First-principles data

We ran DFT (r2SCAN) on SrIn3Sn (space group Cmcm) (remark: elastically unstable) and found that its mass per unit volume is 6.04 g cm⁻³.
When tetragonal Ca₁₁Si₄O₁₈S (space group I4/mmm, tetragonal) is calculated with DFT (r2SCAN), the mass per unit volume is 3.02 g cm⁻³. When Ca11Si4O18S (jasmundite, I-4m2) is measured, the density is 3.01 g/cm³ (X-ray density).
We ran DFT (r2SCAN) on monoclinic In₅CsS₈ (space group C2/m, monoclinic) and found that its mass per unit volume is 4.68 g cm⁻³.
We ran r2SCAN+rVV10 on monoclinic CrBi₂Se₄ (space group C2/m, monoclinic) and found that its mass per unit volume is 7.21 g cm⁻³.
We ran DFT (r2SCAN) on tetragonal Mn₂CaP₂ (space group I4/mmm, tetragonal) (remark: elastically unstable) and found that its mass per unit volume is 3.85 g cm⁻³.
When orthorhombic Rh₂YB (space group Cmcm, orthorhombic) is calculated with DFT (r2SCAN) (remark: elastically unstable), the mass per unit volume is 8.35 g cm⁻³.
When orthorhombic ZnZr₆Sc (space group Amm2, orthorhombic) is calculated with DFT (r2SCAN), the mass per unit volume is 6.11 g cm⁻³.
When orthorhombic Ru₂BiO₇ (space group I2₁2₁2₁, orthorhombic) is calculated with DFT (r2SCAN), the mass per unit volume is 6.58 g cm⁻³.